Computed values

rhombohedral MgNi₄O₈(0001) slab (space group R-3m) / r2SCAN+U / depth of the conduction band minimum below the vacuum level in semilocal DFT: 3.72 eV / E_vac − E_VBM (semilocal DFT): 4.50 eV
CaLa12Ni6 (space group Im-3) / r2SCAN+rVV10 / net magnetic moment μ: 0.10 μB per atom
orthorhombic Cu₂ZnSiTe₂S₂(001) slab (space group Fmm2) / r2SCAN+rVV10 (remark: may be polar) / specific surface energy: 0.61 J m⁻²
tetragonal BeIn₂Te₄ (space group I-4) / r2SCAN+rVV10 / shear elastic modulus: 20 GPa / E: 50 GPa
TbNi2Al (space group P63/mmc) / r2SCAN meta-GGA / average volume per atom: 16.5 Å3/atom
hexagonal Mg₁₄ZnAl (space group P-6m2) / r2SCAN meta-GGA / average volume per atom: 21.4 Å3/atom
tetragonal ordered Mg₀.₇₅Cd₀.₂₅S (space group I-42m) / r2SCAN+rVV10 / average volume per atom: 23.1 Å3/atom
cubic ordered Mo₃Ge₀.₅Si₀.₅(100) slab (space group Pm-3), slab: large / r2SCAN meta-GGA / ΔE_ads(H₂O) at the r²SCAN level: -0.85 eV / ΔE_ads(NH₃) at the r²SCAN level: -1.06 eV / r2SCAN adsorption energy difference (H₂O minus NH₃): 0.211 eV
LiGe2Te3 (space group C2/m), neutral Ge vacancy, Ge-rich / r2SCAN+rVV10 / formation energy: 0.46 eV
cubic Y₁₆TiRh₁₅(100) slab (space group Fm-3m) / r2SCAN meta-GGA / specific surface energy: 1.61 J m⁻²
cubic ordered GaSb₀.₇₅As₀.₂₅ (space group P-43m) / HSE06+D3 / enthalpy of formation: -0.22 eV atom⁻¹
tetragonal ordered ZnSe₀.₂S₀.₈ (space group I-4m2) / a calculation of effective masses (r2SCAN on HSE06's structure, without spin-orbit coupling) / conduction-band density of states effective mass: 0.18 m_0 / DOS effective mass md* for holes: 1.85 m_0 / avg. mh*: 0.80 m_0 / smallest splitting between the lowest and next conduction bands near the conduction band minimum: 1.23 eV / electron effective mass in the lightest direction: 0.19 m_0 / m*e along the heaviest axis: 0.19 m_0